1. γ-copper iodide (F-43m, No. 216): r2SCAN formation energy -0.2 eV/atom; vs experiment: formation enthalpy = -67.8 kJ/mol (marshite, 298 K)
2. sulphur dioxide (Aea2, No. 41): r2SCAN+U+rVV10 density 2.09 g/cm³; vs experiment: SO2 (phase not stated): density = 1.928 g/cm³ (82 K)
3. CdCoS2 (R3m, No. 160): HSE06 net magnetic moment 0.0 μB/atom
4. Ag4BaBi4Sr3 (P2/m, No. 10), (101) facet: r2SCAN+rVV10 surface energy 0.8 J/m2
5. CoO4Ru (I41md, No. 109): r2SCAN+U density 6.49 g/cm³, energy above competing phases 37 meV/atom, states at Fermi level 0.40 per eV per atom
6. Cr2Nb13O15 (C2/m, No. 12): r2SCAN (remark: the magnetic order is undecided) largest atomic moment 2.08 μB, magnetisation 0.00 T, size of the spin polarisation at Fermi level 0.00 %, lead of parallel spins over the best other order -3 meV per magnetic atom
7. Ir2O7Sc (P21/c, No. 14), nonmagnetic calculation: r2SCAN+rVV10 density 8.06 g/cm³, cohesive energy 5.40 eV/atom, states at Fermi level 0.485 per eV per atom
8. HgO11Ta4 (Ima2, No. 46): HSEsol volume 12 Å³/atom
9. Mn2IrPtAlSi (P21/m), (100) surface: r2SCAN work function 4.0 eV
10. NaReO3 (P4/mbm): HSE06 calculated band gap 0.0 eV
11. AlC2Mn2Nb (P63/mmc, No. 194), (20-21) facet: PBEsol surface energy 2.2 J/m2
12. AgCaTe2 (P1, No. 1): r2SCAN calculated band gap 0.2 eV